With PBE+D3, we obtain for orthorhombic LuNiSi3 (Cmmm) a ΔE_f of -0.7 eV atom⁻¹.
With r²SCAN0, we obtain for hexagonal BiTeCl (P63mc) a mean atomic volume of 34 A^3/atom.